DFT results

When PbSnTeO₆ in P3̄1c is calculated with r2SCAN, the Te–O nearest-neighbor distance is 1.94 Å, the Sn–O nearest-neighbor distance is 2.07 Å and the Pb–O nearest-neighbor distance is 2.57 Å. We ran r2SCAN+rVV10 on cubic inverse perovskite Sr₃SiO and found that its Sr–O nearest-neighbor distance is 2.51 Å and its Sr–Si nearest-neighbor distance is 3.55 Å. When V2RhIr9 in P4/mmm is calculated with r2SCAN, the V–Ir nearest-neighbor distance is 2.65 Å, the Ir–Ir nearest-neighbor distance is 2.68 Å and the Rh–Ir nearest-neighbor distance is 2.70 Å. We ran r2SCAN on La₂Sc₃Pt₄ intermetallic in P2₁/c and found that its Sc–Pt nearest-neighbor distance is 2.73 Å and its La–Pt nearest-neighbor distance is 2.99 Å. When Na₂Sr₃ZrO₆ (sodium strontium zirconium oxide) in C2/m is calculated with r2SCAN, the Zr–O nearest-neighbor distance is 2.16 Å, the Sr–O nearest-neighbor distance is 2.43 Å and the Na–O nearest-neighbor distance is 2.51 Å. When Rb₂Am₃O₆ (rubidium americium oxide) in C2/m is calculated with r2SCAN, the Am–O nearest-neighbor distance is 2.28 Å and the Rb–O nearest-neighbor distance is 3.00 Å. When Tl₂Pb₃CeSe₆ (thallium lead cerium selenide) in C2/m is calculated with r2SCAN+rVV10, the Ce–Se nearest-neighbor distance is 2.86 Å, the Pb–Se nearest-neighbor distance is 2.95 Å and the Tl–Se nearest-neighbor distance is 3.17 Å. When BaCdOSe in P6₃mc is calculated with r2SCAN+rVV10, the Cd–O nearest-neighbor distance is 2.12 Å, the Ba–O nearest-neighbor distance is 2.57 Å and the Cd–Se nearest-neighbor distance is 2.67 Å. We ran r2SCAN on Zr₆P₂O in C2/m and found that its Zr–O nearest-neighbor distance is 2.26 Å and its Zr–P nearest-neighbor distance is 2.67 Å. We ran r2SCAN on Y4PtS2 in Cmcm and found that its Y–S nearest-neighbor distance is 2.73 Å and its Y–Pt nearest-neighbor distance is 2.83 Å. We ran r2SCAN+rVV10 on Na₂PHS₄ in Pmn2₁ and found that its H–S nearest-neighbor distance is 1.34 Å, its P–S nearest-neighbor distance is 2.00 Å and its Na–S nearest-neighbor distance is 2.70 Å. When MgNbFe₄ intermetallic in F4̄3m is calculated with r2SCAN, the Fe–Fe nearest-neighbor distance is 2.41 Å, the Mg–Fe nearest-neighbor distance is 2.85 Å and the Nb–Fe nearest-neighbor distance is 2.85 Å. When LaAuS₂ (lanthanum gold sulfide) in Pc is calculated with r2SCAN+rVV10, the Au–S nearest-neighbor distance is 2.29 Å and the La–S nearest-neighbor distance is 2.84 Å. When CaSc₃Ni₈ intermetallic in R3m is calculated with r2SCAN, the Ni–Ni nearest-neighbor distance is 2.41 Å, the Sc–Ni nearest-neighbor distance is 2.80 Å and the Ca–Ni nearest-neighbor distance is 2.86 Å. We ran r2SCAN on K₂NaRhH₆ (potassium sodium rhodium hydride) in P3̄m1 and found that its Rh–H nearest-neighbor distance is 1.67 Å, its Na–H nearest-neighbor distance is 2.30 Å and its K–H nearest-neighbor distance is 2.71 Å. When Tl₂CuCrSe₄ (thallium copper chromium selenide) in C2/c is calculated with r2SCAN+rVV10, the Cr–Se nearest-neighbor distance is 2.27 Å, the Cu–Se nearest-neighbor distance is 2.40 Å and the Tl–Se nearest-neighbor distance is 3.20 Å. We ran r2SCAN+U on Rb₃Mn₂SnF₉ (rubidium manganese tin fluoride) in P3̄m1 and found that its Mn–F nearest-neighbor distance is 2.10 Å, its Sn–F nearest-neighbor distance is 2.34 Å and its Rb–F nearest-neighbor distance is 3.06 Å. We ran r2SCAN on HoCo₄B₄ (holmium cobalt boride) in P4₂/nmc and found that its B–B nearest-neighbor distance is 1.75 Å, its Co–B nearest-neighbor distance is 2.03 Å and its Ho–Co nearest-neighbor distance is 2.80 Å. When CaAu4In5 in C2/m is calculated with r2SCAN, the Au–In nearest-neighbor distance is 2.74 Å and the Ca–Au nearest-neighbor distance is 3.00 Å. We ran r2SCAN+rVV10 on BaCuBi₂ intermetallic in Cmcm and found that its Cu–Bi nearest-neighbor distance is 2.69 Å and its Ba–Bi nearest-neighbor distance is 3.63 Å. We ran r2SCAN on Ca₃In₂Ga₃ intermetallic in Cmcm and found that its Ga–Ga nearest-neighbor distance is 2.56 Å, its In–Ga nearest-neighbor distance is 2.76 Å and its Ca–Ga nearest-neighbor distance is 3.20 Å. We ran r2SCAN on Tl₂MnTi₂S₆ (thallium manganese titanium sulfide) in C2/m and found that its Ti–S nearest-neighbor distance is 2.45 Å, its Mn–S nearest-neighbor distance is 2.55 Å and its Tl–S nearest-neighbor distance is 3.13 Å. When CuAsO4 in C2/m is calculated with r2SCAN+rVV10, the As–O nearest-neighbor distance is 1.82 Å and the Cu–O nearest-neighbor distance is 1.82 Å. We ran r2SCAN on Sc₃Ru₂Ag intermetallic in P4/mmm and found that its Sc–Ru nearest-neighbor distance is 2.71 Å and its Sc–Ag nearest-neighbor distance is 2.98 Å. We ran r2SCAN+rVV10 on TeF₆ in Pnma and found that its Te–F nearest-neighbor distance is 1.83 Å. When Ir₆Al₂B (iridium aluminum boride) in Fm3̄m is calculated with r2SCAN, the Ir–B nearest-neighbor distance is 2.03 Å and the Ir–Al nearest-neighbor distance is 2.78 Å. We ran r2SCAN on Co₂Pd₄As₃ (cobalt palladium arsenide) in Amm2 and found that its Co–As nearest-neighbor distance is 2.30 Å and its Pd–As nearest-neighbor distance is 2.44 Å. When K₄CaPu₃O₈ (potassium calcium plutonium oxide) in R3̄m is calculated with r2SCAN, the Pu–O nearest-neighbor distance is 2.33 Å, the Ca–O nearest-neighbor distance is 2.43 Å and the K–O nearest-neighbor distance is 2.75 Å. We ran r2SCAN on Mn₄FeRh₅ intermetallic in P4/mmm and found that its Fe–Rh nearest-neighbor distance is 2.58 Å and its Mn–Rh nearest-neighbor distance is 2.61 Å. We ran r2SCAN+rVV10 on C₁₉H₁₄O₄ in P1̄ and found that its C–H nearest-neighbor distance is 1.08 Å, its C–O nearest-neighbor distance is 1.22 Å and its C–C nearest-neighbor distance is 1.38 Å. When La₂Zr₃Si₄ (lanthanum zirconium silicide) in P2₁/c is calculated with r2SCAN, the Si–Si nearest-neighbor distance is 2.55 Å, the Zr–Si nearest-neighbor distance is 2.75 Å and the La–Si nearest-neighbor distance is 3.02 Å. We ran r2SCAN on YTa₃Se₆ (yttrium tantalum selenide) in P6₃22 and found that its Ta–Se nearest-neighbor distance is 2.59 Å and its Y–Se nearest-neighbor distance is 2.82 Å.